First-principles data

| compound | space group | system | experimental value | functional | remark | result |
|---|---|---|---|---|---|---|
| CdI2-type tin diselenide | - | +0.5% strain applied along the [11-20] axis | - | MACE-MPA-0+D3(BJ) (machine-learned potential) | - | lowest optical phonon frequency at Γ (imaginary shown as negative) 116.5 cm^-1 |
| PbCaSn2O6 | I-42m | - | - | MACE-MPA-0 (machine-learned potential) | - | lowest optical phonon frequency at Γ (imaginary shown as negative) -134.9 cm^-1 |
| matlockite-type BaFI | No. 129 | - | - | DFT-PBE | - | lowest optical phonon frequency at Γ (imaginary shown as negative) 57.10 cm^-1; one-third of the trace of the high-frequency dielectric tensor 3.609; polarization-averaged long-wavelength refractive index 1.900; optical anisotropy Δn (n$_{e}$ − n$_{o}$) -0.059 |
| Al$_{4}$P$_{3}$As | No. 38 | - | - | GFN1-xTB (tight binding) | - | lowest optical phonon frequency at Γ (imaginary shown as negative) 68.58 cm^-1 |
| WMoS4 | - | sheet | - | MACE-MPA-0+D3(BJ) (machine-learned potential) | - | lowest optical phonon frequency at Γ (imaginary shown as negative) 131.3 cm^-1 |
| SrAu$_{5}$ | No. 191 | +1.5% strain along [0001], no Poisson relaxation | - | DFT (LDA) | - | lowest optical phonon frequency at Γ (imaginary shown as negative) 43.62 cm^-1 |
| BaPd$_{2}$P$_{2}$ | No. 123 | - | - | DFT-r2SCAN | - | lowest optical phonon frequency at Γ (imaginary shown as negative) 83.61 cm^-1 |
| Cu$_{2}$PF | No. 115 | - | - | vdW-DF-cx | doubtful: it relaxed to a cell whose proportions differ from the given one's by over 8% | lowest optical phonon frequency at Γ (imaginary shown as negative) 64.19 cm^-1 |
| Pb2HfTiO6 | Pmm2 | +0.5% biaxial strain in the (001) plane | - | DFT-PBEsol | - | lowest optical phonon frequency at Γ (imaginary shown as negative) -59.19 cm^-1 |
| VW$_{3}$ | No. 65 | +2.4% (010) biaxial strain, out-of-plane dimension fixed | - | DFT-r2SCAN | - | lowest optical phonon frequency at Γ (imaginary shown as negative) 87.73 cm^-1 |
| indium monotelluride | - | freestanding sheet, in the unit cell of InSe | - | DFT (LDA) | - | lowest optical phonon frequency at Γ (imaginary shown as negative) 30.67 cm^-1 |
| AgGaSTe | No. 160 | - | - | SevenNet-l3i5 (machine-learned potential) | - | lowest optical phonon frequency at Γ (imaginary shown as negative) -44.83 cm^-1 |
| Ga2AsBr | R3m, rhombohedral | +0.5% biaxial strain in the (0001) plane | - | rev-vdW-DF2 | - | lowest optical phonon frequency at Γ (imaginary shown as negative) 36.20 cm^-1 |
| MgZnW2O8 | P2 | - | - | PET-OMAD-S (machine-learned potential) | - | lowest optical phonon frequency at Γ (imaginary shown as negative) 91.67 cm^-1 |
| tantalum disilicide | No. 139 | in the unit cell of WSi$_{2}$ | - | SevenNet-0 (machine-learned potential) | - | lowest optical phonon frequency at Γ (imaginary shown as negative) 232.6 cm^-1 |
| Al$_{2}$InGa$_{3}$N$_{3}$As$_{3}$ | No. 157 | - | - | MACE-MPA-0 (machine-learned potential) | - | lowest optical phonon frequency at Γ (imaginary shown as negative) 77.42 cm^-1 |
| NbZrSi2O8 | I-4 | - | - | MACE-MPA-0 (machine-learned potential) | - | lowest optical phonon frequency at Γ (imaginary shown as negative) 175.5 cm^-1 |
| KO3Cl phase II | R3m | on the lattice of KO3Br | unstrained KO3Cl (P21/m): size of the birefringence = 0.115 (at 589 nm); unstrained KO3Cl (monoclinic, P21/m): refractive index = 1.409 (at 589 nm, lower of two listed indices) | DFT-PBEsol | - | lowest optical phonon frequency at Γ (imaginary shown as negative) 87.51 cm^-1; one-third of the trace of the high-frequency dielectric tensor 2.448; polarization-averaged long-wavelength refractive index 1.565; optical anisotropy Δn (n$_{e}$ − n$_{o}$) -0.127 |
| rhombohedral graphite (C) | R-3m | +1.5% biaxial strain in the (0001) plane | - | DFT (LDA) | - | lowest optical phonon frequency at Γ (imaginary shown as negative) 881.6 cm^-1 |
| GaScLaN3 | P3m1 | - | - | PET-OMat-S (machine-learned potential) | - | lowest optical phonon frequency at Γ (imaginary shown as negative) 48.68 cm^-1 |
| Fe$_{2}$CoPtB$_{2}$ | No. 28 | - | - | PET-OMat-S (machine-learned potential) | - | lowest optical phonon frequency at Γ (imaginary shown as negative) -125.2 cm^-1 |
| RbAgCl$_{2}$ | No. 164 | - | - | DFT-PBE | - | lowest optical phonon frequency at Γ (imaginary shown as negative) 37.10 cm^-1 |
| Nb$_{2}$AlCN$_{2}$ | No. 107 | - | - | SevenNet-l3i5 (machine-learned potential) | - | lowest optical phonon frequency at Γ (imaginary shown as negative) 71.89 cm^-1 |
| TiSiC$_{2}$ | No. 156 | - | - | SevenNet-l3i5 (machine-learned potential) | - | lowest optical phonon frequency at Γ (imaginary shown as negative) 65.83 cm^-1 |